GGA-PBEsol gives a neutral vacancy on the Cu sublattice in Cu2NiZn (P4/mmm) (under -1.6% of biaxial strain in the (001) plane, 32-atom cell, from the pure elements) a defect formation energy of 1.21 eV. MACE-MPA-0 (machine-learned potential) predicts that N2TaV (Imm2) (remark: without LO-TO splitting) has a top optical phonon of 471 cm-1.